Simulation summary

Formula & Space group & System & experiment & Functional & Result \\
\hline
Fe3Pt5 & No. 72 & - & - & r2SCAN+DMFT at 600 K with a fixed double counting, paramagnetic & band gap of the paramagnetic state from DMFT 0.0 eV; largest single-axis instantaneous local moment from dynamical mean-field theory 2.88 Bohr magnetons; largest long-lived local moment of the paramagnet along a single axis from dynamical mean-field theory 2.66 Bohr magnetons \\
Sc2Co & No. 140 & - & - & DFT (r2SCAN) & crystal density 4.39 g/cm^3; decomposition energy ΔEd (compound minus competing phases) 65 meV/atom; E_coh 4.38 eV/atom; density of states at the Fermi energy 0.97 per eV per atom \\
Bi2AsS & R-3m & - & - & derived from the RPA on the volume (on r2SCAN's orbitals) & mass density ρ within the random phase approximation (RPA) 8.50 g/cm^3 \\
Ti4NbBi4 & No. 87 & - & - & DFT (PBEsol) & shear modulus μ 32 GPa; Young's modulus 84 GPa \\
CrO(PO4) & P4/n & - & - & r2SCAN+U+rVV10 & computed direct band gap 1.85 eV \\
tungsten phosphide & No. 109 & - & WP (MnP type, Pnma): density 12.06 g/cm³ (direct density measurement) & DFT (r2SCAN) & crystal density 12.32 g/cm^3; E_coh 6.06 eV/atom; density of states at the Fermi energy 0.528 per eV per atom \\
Li2Zn(CO3)2 & No. 148 & - & - & r2SCAN+rVV10 & total magnetic moment per atom 0.00 μB/atom \\
cubic sodium magnesium fluoride & - & - & - & hybrid DFT (HSE06) & computed direct band gap 8.87 eV \\
Rb3(CO3)F & No. 167 & - & - & DFT (r2SCAN) & total magnetic moment per atom 0.00 μB/atom \\
AuSc3O6 & Pbca & - & - & hybrid DFT (HSE06) & computed VBM–CBM gap 2.58 eV \\
MgTi4N5 & No. 12 & - & - & DFT (r2SCAN) & formation energy per atom -1.80 eV/atom \\
MnCoSi2 & No. 4 & (010) face & - & DFT (r2SCAN) & E_surf 1.92 J/m² \\